Computed values

We ran DFT-r2SCAN on N4 P1 Sc5 in No. 166 (+4.5% isotropic strain within the (112̄0) plane) and found that its near-Fermi-level density of states (DOS, window half-width ≈ 0.2 eV) is 0.156 states/eV per atom.
When Si4 Ta1 Ti1 in No. 22 is calculated with LAK, the near-Fermi-level density of states (DOS, window half-width ≈ 0.2 eV) is 0.241 states/eV per atom.
When C1 Si3 in No. 164 (cell parameters taken from Ge₃C) is calculated with DFT-PBEsol, the near-Fermi-level density of states (DOS, window half-width ≈ 0.2 eV) is 0.263 states/eV per atom.
When CdO in Fm-3m (on the lattice of CaO) is calculated with DFT-PBE (remark: doubtful), the near-Fermi-level density of states (DOS, window half-width ≈ 0.2 eV) is 0.050 states/eV per atom.
We ran AM05 on K2CuFeBr6 in P4/mmm and found that its near-Fermi-level density of states (DOS, window half-width ≈ 0.2 eV) is 0.633 states/eV per atom, its DOS spin polarization near EF is -54.64 % and its maximum site-projected spin moment is 3.477 Bohr magnetons.
When Sc1 Ta1 V1 Zr1 in No. 25 (+2.25% isotropic strain within the (001) plane) is calculated with PW91, the near-Fermi-level density of states (DOS, window half-width ≈ 0.2 eV) is 1.177 states/eV per atom and the average Fermi velocity is 2.984 10⁵ m/s.
We ran DFT-PBE on Sb1 Ta2 in No. 194 and found that its near-Fermi-level density of states (DOS, window half-width ≈ 0.2 eV) is 0.760 states/eV per atom.
When Mo in Im-3m (+1.5% biaxial strain in the (001) plane) is calculated with PW91, the near-Fermi-level density of states (DOS, window half-width ≈ 0.2 eV) is 0.644 states/eV per atom and the average Fermi velocity is 7.664 10⁵ m/s.
We ran DFT-PBE on Ir1 Mg1 P2 in No. 160 and found that its near-Fermi-level density of states (DOS, window half-width ≈ 0.2 eV) is 0.495 states/eV per atom and its average Fermi velocity is 5.030 10⁵ m/s.
When In1 Ni1 Sb1 Zn1 in No. 156 is calculated with DFT (LDA), the near-Fermi-level density of states (DOS, window half-width ≈ 0.2 eV) is 0.402 states/eV per atom and the average Fermi velocity is 7.632 10⁵ m/s.
When F6 Ge2 Nb1 Sc1 in No. 38 is calculated with rVV10 (remark: doubtful), the near-Fermi-level density of states (DOS, window half-width ≈ 0.2 eV) is 0.285 states/eV per atom.
When InH2F in P4/mmm is calculated with WC, the near-Fermi-level density of states (DOS, window half-width ≈ 0.2 eV) is 0.068 states/eV per atom.
We ran DFT-PBE on hexagonal MoP and found that its near-Fermi-level density of states (DOS, window half-width ≈ 0.2 eV) is 0.405 states/eV per atom, its average Fermi velocity is 6.040 10⁵ m/s, its VRH shear modulus G is 135.8 GPa, its VRH-averaged elastic modulus E is 337.7 GPa, its C11 is 341.8 GPa and its C12 is 119.4 GPa.
When LiOsCa2O6 in Fm-3m (at 3 GPa) is calculated with DFT-PBE, the near-Fermi-level density of states (DOS, window half-width ≈ 0.2 eV) is 0.416 states/eV per atom.
When CrBiMoSb3 in Pm is calculated with PW91, the near-Fermi-level density of states (DOS, window half-width ≈ 0.2 eV) is 0.418 states/eV per atom, the DOS spin polarization near EF is -31.03 % and the maximum site-projected spin moment is 3.558 Bohr magnetons.
We ran DFT-PBE on As1 Au2 La2 Sn1 in No. 187 and found that its near-Fermi-level density of states (DOS, window half-width ≈ 0.2 eV) is 0.787 states/eV per atom.